Simulation summary

We ran HSE06-D3(BJ)//r²SCAN+rVV10 on the reaction O-H* + Ru(EtCp)2 → O-Ru(EtCp)* + EtCpH (Ru(EtCp)2 = bis(ethylcyclopentadienyl)ruthenium) at a full inhibitor layer of pivalic acid (bound by tBuCOOH + OH* → C5H9O2* + H2O; 0.7 per nm²) on methylated amorphous SiO2 (a model of SiOCH), with 2.8 Si-CH3 and 1.4 OH per nm² (1.45 nm² cell) (remark: not checked against measurements; one patch of a glass that a learned potential made; the slab may have a lower form) and found that its ΔE‡ relative to the separated reactants is 1.92 eV, its activation energy Ea referenced to the adsorbed state is 2.76 eV, its change in transition-state energy on inhibition, inhibited minus uninhibited, most favourable site on each surface is 0.67 eV, its energy change of reaction from isolated reactants to adsorbed products is 1.14 eV and its energy of the separated products relative to the separated reactants is 2.38 eV.
We ran r²SCAN molecular dynamics on the recoil ejection of GeH from the surface of dimerized Si₀.₅Ge₀.₅(100) (2×1) with one H adsorbed on every dimer atom (kick along the outward normal to the group GeH as a whole, which has 1 Ge-Ge and 2 Ge-Si bonds to the surface and whose Ge lies 1.46 Å below the highest atom, 1.22 nm² cell at 0 K, one trajectory after a recoil of 9.53 eV) and found that its atomic-sphere magnetic moment of the GeH group at t = 112.58 fs is 0.00 μB, its atomic-sphere magnetic moment of the GeH group at t = 140.42 fs is 0.23 μB and its atomic-sphere magnetic moment of the GeH group at t = 174.02 fs is 0.28 μB.
We ran r²SCAN+SOC on TiIrGe (Pnma) (r2SCAN structure, axes b < a < c) and found that its G/A (ballistic) across (001) is 0.476 ×10¹⁵ S/m², its G/A (ballistic) across (100) is 0.341 ×10¹⁵ S/m², its G/A (ballistic) across (010) is 0.383 ×10¹⁵ S/m², its G/A (ballistic) across (110) is 0.361 ×10¹⁵ S/m², its G/A (ballistic) across (101) is 0.420 ×10¹⁵ S/m² and its G/A (ballistic) across (011) is 0.422 ×10¹⁵ S/m².
When aluminum substituting for zirconium in monoclinic ZrO₂ (net spin 2 μB at charge +1 and 1 μB at charge 0) is calculated with HISS (remark: the same atoms are lower as another defect; the host also self-traps holes; such barriers missed their lab check, and real ones can be far lower), the classical hole-capture energy barrier from the crossing of the configuration-coordinate curves, initial charge 0 is 0.01 eV and the nonradiative hole capture barrier in the Marcus approximation, charge state 0 before capture is 0.02 eV.
When cobalt substituting for silicon in 4H-SiC (#186) (4H polytype, charge -1, spin 2, on the hexagonal site of Si, about Cs symmetry, nucleus: Si with 4 C at 1.84 to 1.90 Å, 3.08 Å from the atom with the most spin) is calculated with PBEsol on HSE06 geometries (remark: the ground state is unsure; not a gapped ground state in this method), the local spin population from Voronoi analysis is 0.024 electrons.
When MgPd₂ (#62) (r2SCAN structure, axes b < a < c) is calculated with HSE06, the G/A (ballistic) across (111) is 0.411 ×10¹⁵ S/m².
We ran RPBE ΔSCF on r²SCAN+rVV10 geometries on an O atom (bonded to S, and to Rh of the surface) of intact adsorbed SO2 on clean (111) surface of rhodium (coverage 1.01 per nm²) (remark: not checked against measurements) and found that its O 1s XPS chemical shift referenced to O bonded to S in the free SO₂ molecule after addition of the adsorbate-free surface's work function is -4.59 eV.
We ran PBE0-D3(BJ) on the gas-phase reaction GeMe3(SiCl3) → GeMe3 + SiCl3 and found that its Ge-Si bond distance to the departing ligand in the reactant complex is 2.375 Å, its total Wiberg-Mayer bond order to the dissociating ligand is 0.85, its relaxed stretching force constant of the bond being broken is 157 N/m, its Σq_Bader over the atoms of the leaving ligand, reactant state is -0.22 e and its vertical electronic dissociation energy (unrelaxed fragments) is 326 kJ mol⁻¹.
When dissociative ionization of gaseous Si₂H₃ to SiH₂⁺ + SiH + 2e⁻ by electron impact (parent molecule: disilenyl radical) is calculated with ωB97M-V//ωB97X-D3(BJ) (remark: not checked against measurements), the 0 K thermochemical threshold energy is 11.38 eV.
When a free-standing (100) film of 6 cation layers cut from monoclinic (P21/c) Hf0.5Zr0.5O2 (Hf and Zr in alternate planes, with 2 × (O replaced by NH) on each face per 27 Å² cell) is calculated with r²SCAN+rVV10 (remark: not checked against measurements), the average bond length in cation layer 1 from the surface (averaged over both surfaces) is 2.119 Å, the average bond length in cation layer 2 from the surface (averaged over both surfaces) is 2.140 Å and the average bond length in cation layer 3 from the surface (averaged over both surfaces) is 2.136 Å.
When rock salt Al0.75Sc0.25N with Gd on 8.33% of the cation sites (stress-free, one quasi-random Al32Sc12Gd4N48 cell) is calculated with LDA (remark: the same calculation in HSE06 missed its lab check; 4f levels left out), the computed energy gap (counting any defect levels) is 0.9 eV.
We ran r²SCAN with HSE06 band edges on an iron interstitial in GaAs (remark: a lower state may be missing; such peaks were too low in GaN) and found that its PL peak position for radiative hole capture by the 0 charge state is 0.85 eV.
When a substitutional gallium impurity paired with a substitutional aluminum impurity in Si (charge -1, spin 1/2, about C3v symmetry, nucleus: Si with 3 Si at 2.34 to 2.36 Å and 1 Ga at 2.37 Å, 2.37 Å from the atom with the most spin, mean of 3 alike) is calculated with r²SCAN on HSE06 geometries, the local spin population from Voronoi analysis is 0.027 electrons.
We ran r²SCAN+rVV10 on a single Cu adatom on Pd(110) (remark: this method missed its lab check on barriers; the slab's magnetism may be an artefact) and found that its adatom migration barrier for hopping in the most favourable direction is 0.395 eV, its activation energy for adatom hopping in the second easiest direction is 1.375 eV and its exchange diffusion barrier with a surface atom is 0.537 eV.
We ran harmonic transition-state theory on RPBE//rev-vdW-DF2 on CH₂CCHC(ads) → CH₂CCC(ads) + H(ads) on CoSi(100) with mixed Co/Si termination and found that its log10 of the rate constant of the forward reaction in s⁻¹ at 200 °C is 0.0, its log10 of the rate constant of the forward reaction in s⁻¹ at 300 °C is 2.3, its log10 of the rate constant of the forward reaction in s⁻¹ at 400 °C is 3.9 and its log10(k_rev/s⁻¹) at 300 °C, per site at unit coverages is 8.1.
When SiCl4 adsorbed on amorphous Al2O3 with 7.2 F per nm² (coverage 0.90 per nm², intact) is calculated with r²SCAN+rVV10 (remark: not checked against measurements; one small patch, and a learned potential made the glass; the surface is metastable, as it has a lower form), the adsorption energy, defined as E(adsorbate/surface) − E(surface) − E(free adsorbate) is -0.61 eV.
When a hydrogen interstitial paired with tin substituting for zinc in ZnO (charge +1, Cs symmetry, local vibrational mode: the 2nd highest of 4, a bend or wag of H across its bond to O) is calculated with r2SCAN, the harmonic frequency ω is 909 cm⁻¹, the harmonic wavenumber with deuterium substituted for the hydrogen atom of the defect is 673 cm⁻¹ and the ω_harm (¹⁶O→¹⁸O, one O at 0.97 Å from defect H) is 907 cm⁻¹.
We ran ωB97M(2)//PBE0-D3(BJ) on the gas-phase reaction Ni(CO)3(py) → Ni(CO)3 + pyridine (py: pyridine) (remark: this method missed its lab check) and found that its bond dissociation enthalpy at 298 K is 120.8 kJ mol⁻¹.
When polar orthorhombic (Pca21) HfO2 with Y on 12.5% of the cation sites and Nb on 12.5% of the cation sites (stress-free, one quasi-random Hf24Y4Nb4O64 cell) is calculated with HSE06 on r²SCAN+rVV10 geometries (remark: not checked against measurements), the computed energy gap (counting any defect levels) is 4.5 eV.
We ran DD-RSH-CAM (Thomas-Fermi range) on amorphous In-Ga-Zn-O (In:Ga:Zn = 1:1:4) (remark: a learned potential made the glass; this method's gaps are too wide, to judge by measurements; larger cells give narrower gaps) and found that its computed gap with band-tail states included is 4.14 eV.
We ran r2SCAN on a regular Si-O bond near the interface of Si4O5N2 on Si(001) (0.7 Å into the Si from interface 1, total charge 0, reaction: Si-O + HF → Si-F + H-O) (remark: one path at one site in one model; only H's modes are counted, with one too many at the saddle; not checked against measurements) and found that its ΔZPE of the forward barrier for H is -0.095 eV, its zero-point energy contribution to the forward reaction barrier for deuterium is -0.067 eV, its ZPVE correction to the reverse reaction barrier with H is -0.116 eV, its ZPE correction to the reverse activation energy (D) is -0.082 eV, its zero-point energy correction to the reaction energy, with hydrogen is 0.021 eV and its reaction-energy shift from zero-point motion for ²H is 0.015 eV.
When one He atom in hydrogenated amorphous carbon (a-C:H) with 36% H (modelled as C96H54) is calculated with rev-vdW-DF2 on r²SCAN+rVV10 geometries (remark: not checked against measurements; the glass is a bond-switching model), the median over 5 cells of the minimum solution energy (relative to the free gas, negative if bound) is -0.06 eV.
We ran HSE06 on r²SCAN geometries on an O atom (bonded to 2 In, 1 Ga and 1 Zn; 2.93 Å from the defect) at an O vacancy (charge +2; the missing O was bonded to 1 In, 1 Ga and 2 Zn; nearest metals Ga at 2.2 Å, In at 2.4 Å, Zn at 2.7 Å, Zn at 2.9 Å and Ga at 3.3 Å) in amorphous InGaZnO₄ quenched at 270 K/ps (remark: such values missed their lab check; a learned potential made the glass; the sign means little, as η is near 1) and found that its ¹⁷O quadrupolar coupling constant C_Q is -4.46 MHz.
We ran r²SCAN+rVV10 on Ta(110)-supported Sn6 cluster (lowest flat-lying form) and found that its smallest Sn-Sn separation within the cluster is 2.96 Å, its nearest-neighbor distance to a surface Ta atom is 2.80 Å, its net Bader charge of the cluster is -1.63 e, its net Hirshfeld spin moment of the cluster is 0.0 μB and its E_adh (vs. isolated cluster at its as-adsorbed geometry, positive if bound) is 16.70 eV.